Simulation summary

mTASK predicts that ZnAt$_{2}$ [I$\bar{4}$2d, no. 122] has a directional harmonic mean hole mass ⟨1/m$_{h}$*⟩⁻¹ of 0.675 m_0.

GGA-PBEsol gives LuMoO4F [P-1] (remark: doubtful) a directional harmonic mean hole mass ⟨1/m$_{h}$*⟩⁻¹ of 5.253 m_0.

r²SCAN predicts that In2AlGaSe4 [P1] has a directional harmonic mean hole mass ⟨1/m$_{h}$*⟩⁻¹ of 0.370 m_0, a VRH shear modulus G of 10.46 GPa, a modulus of elasticity (Hill average) of 26.11 GPa, a maximum zone-centre vibrational frequency of the computational cell of 382.1 cm^-1, an energy of mixing ΔE$_{mix}$ (reference states: InAlSe$_{2}$ and InGaSe$_{2}$, both in space group P$\bar{1}$) of 1.666 meV per atom and a Poisson's ratio (Voigt–Reuss–Hill average) of 0.247.

rev-vdW-DF2 predicts that Zn$_{2}$TiGeO$_{6}$ [R3, no. 146] has a directional harmonic mean hole mass ⟨1/m$_{h}$*⟩⁻¹ of 2.801 m_0 and an energy of mixing ΔE$_{mix}$ (reference states: ZnTiO$_{3}$ and ZnGeO$_{3}$, both in space group R3c) of -5.489 meV per atom.

LDA gives ordered Cs$_{0.5}$Rb$_{1.5}$Se [P$\bar{4}$m2, no. 115] a directional harmonic mean hole mass ⟨1/m$_{h}$*⟩⁻¹ of 2.080 m_0.

vdW-DF gives MgAgAlTe$_{3}$ [Cm, no. 8] a directional harmonic mean hole mass ⟨1/m$_{h}$*⟩⁻¹ of 0.733 m_0.

TASK gives GaNbO$_{4}$ [Cmcm, no. 63] a directional harmonic mean hole mass ⟨1/m$_{h}$*⟩⁻¹ of 1.313 m_0.

HSE predicts that MoInOCl$_{4}$ [C2, no. 5] has a directional harmonic mean hole mass ⟨1/m$_{h}$*⟩⁻¹ of 0.967 m_0 and a highest spin magnetic moment among all atomic sites of 0.476 Bohr magnetons.

GGA-PBEsol predicts that Ca3Al2GaSi2NbO14 [C2] (remark: doubtful) has a directional harmonic mean hole mass ⟨1/m$_{h}$*⟩⁻¹ of 3.185 m_0.

TASK gives FrTl2NbS4 [I-42m] a directional harmonic mean hole mass ⟨1/m$_{h}$*⟩⁻¹ of 0.792 m_0.

r²SCAN predicts that HgInBr [F$\bar{4}$3m, no. 216] has a directional harmonic mean hole mass ⟨1/m$_{h}$*⟩⁻¹ of 0.194 m_0.

LDA+U predicts that RbCuS [Cmcm, no. 63] has a directional harmonic mean hole mass ⟨1/m$_{h}$*⟩⁻¹ of 1.324 m_0.

r²SCAN predicts that Cs$_{4}$Li$_{4}$PoTe$_{3}$ [I4mm, no. 107] has a directional harmonic mean hole mass ⟨1/m$_{h}$*⟩⁻¹ of 0.783 m_0.

HISS+SOC predicts that Cu$_{2}$CdGeTeSSe$_{2}$ [Cm, no. 8] has a directional harmonic mean hole mass ⟨1/m$_{h}$*⟩⁻¹ of 0.274 m_0.

GGA-PBEsol predicts that La$_{3}$O$_{4}$At [P4/mmm, no. 123] (remark: doubtful) has a directional harmonic mean hole mass ⟨1/m$_{h}$*⟩⁻¹ of 2.303 m_0.

r²SCAN gives NaLi5TePo2 [Imm2] a directional harmonic mean hole mass ⟨1/m$_{h}$*⟩⁻¹ of 0.464 m_0, a maximum zone-centre vibrational frequency of the computational cell of 331.1 cm^-1 and an energy of mixing ΔE$_{mix}$ (reference states: Na$_{6}$TePo$_{2}$ and Li$_{6}$TePo$_{2}$, both in space group Immm) of 18.46 meV per atom.